{"compound": "amorphous HfO2 with 6.7 OH per nm²", "system": "reaction [C8H17S]* + HfCp(NMe2)3 → NMe2* + [C8H17S]Hf(C5H5)(NMe2)2 (HfCp(NMe2)3 = (cyclopentadienyl)tris(dimethylamido)hafnium) at a full inhibitor layer of 1-octanethiol (bound by OctSH + OH* → C8H17S* + H2O; 4.2 per nm²), less one molecule per cell,, 1.19 nm² cell", "method": "rev-vdW-DF2//r2SCAN+rVV10", "remark": "not checked against measurements; from a constrained structure, not a true saddle; one patch of a glass that a learned potential made", "saddle-point energy relative to the isolated reactants [eV]": 0.60, "ΔE‡ (from the adsorbed state) [eV]": 1.37}